DFT results

hybrid DFT (HSE06) predicts that the Ag(Zn)–Na(Zn) center in zinc blende ZnS (ground-state configuration in each charge state) (remark: not checked against measurements) has a minimum principal component of the elastic dipole tensor, charge state -1, Fermi level at the valence band maximum (positive for expansion) of 5.1 eV, an intermediate principal value of the elastic dipole tensor (positive = expansive) for charge state -1, Fermi level at the VBM of 10.4 eV and a maximum eigenvalue of the elastic dipole tensor P_ij for q = -1 and E_F = E_VBM (positive = expansive) of 10.6 eV.
DFT (r2SCAN) predicts that interstitial Ag in B4C (space group Cm) has a QTAIM charge of the Ag atom with the defect in the +1 charge state of 0.27 e and a QTAIM charge of the Ag atom with the defect in the -1 charge state of 0.35 e.
DFT (PBEsol) gives the band of the antisymmetric Mo-F stretch of F bonded to Ir and Mo (one mode per cell) at the reacting site after the step MoF6 → MoF5* + F* on bare Ir(111) surface (slab model with a cell area of 1.0 nm²) (remark: the product may have lower forms) an average interatomic distance in the bonds that stretch of 2.130 Å.
r²SCAN+rVV10 predicts that a wurtzite Al0.67Sc0.33N (0001) film on a Mo(110) bottom contact and under a W(110) top contact, electrodes shorted (8 cation planes thick, ordered alloy with zigzag chains of the rarer cation, bcc Mo and bcc W strained to fit the film, abrupt single-domain model, polarized toward the top interface, at the interface that the polarization points toward) (remark: not checked against measurements) has a film–electrode spacing, measured from the outermost cations to the first electrode plane of 2.62 Å, a first-layer buckling of the electrode of 0.31 Å, a Bader charge per unit area of the electrode half nearer the interface of -3.81 e/nm², an average net charge on the film's outermost nitrogen atoms from Bader analysis of -2.21 e and a signed distance from the film's outermost cation plane to its outermost nitrogen atom (outward positive) of -0.35 Å.
HSE06 on r²SCAN geometries gives an In atom (bonded to 6 O; 2.78 Å from the defect) at interstitial H (charge +1; as a hydroxyl; nearest metals In at 2.6 Å, In at 2.6 Å, In at 2.6 Å, In at 2.7 Å and In at 2.8 Å) in In2O3 with an amorphous structure (remark: such values missed their lab check, which had only other elements; a learned potential made the glass) a QCC C_Q for In-115 of -257 MHz.
r²SCAN+rVV10 gives the band of the C-H stretch of CH3 bonded to C (one mode per cell) at the reacting site before the step (O)2Hf(NEtMe)2* + H2O → (O)2Hf(NEtMe)(OH)* + HNEtMe (earlier: Hf(NEtMe)4 binds at O-H and loses NEtMe as HNEtMe, then the grafted group loses NEtMe as HNEtMe to another O-H) on amorphous SiO2 with 4.1 OH per nm² (1.5 nm² cell) (remark: one small patch, and a learned potential made the glass) an average interatomic distance in the bonds that stretch of 1.095 Å and a Cartesian force constant of the bonded pair projected onto the bond axis of 29.6 eV/Å².
HSE06 (relaxed in HSE06) predicts that substitutional F on the O site in amorphous In-Ga-O (In:Ga = 3:1) (in place of an O atom that was bonded to two Ga (1.89, 1.98 Å) and two In (2.15, 2.45 Å)) (remark: a learned potential made the glass; not checked against measurements; one site in one model; includes a lasting rearrangement of the glass) has a Fermi level, counted upwards from the conduction band minimum, at which the ion takes two electrons and parts into a neutral O vacancy and a distant ion (charge +1) of 1.09 eV.
B3LYP-D4/C-PCM gives the second intermediate in the aqueous cleavage of the Si-N bond of Si(NHSiH3)2(NH2)-NHSiH3 (a cluster model of silicon nitride) by two HF (3 further explicit waters, etchant at 1 mol/L, its parts already together, associative path; at this point: adduct) a Si–N_LG distance (LG: leaving group) of 1.860 Å, a Si–F distance to the incoming group of 1.718 Å and an entering group–reaction centre–leaving group bond angle of 89 °.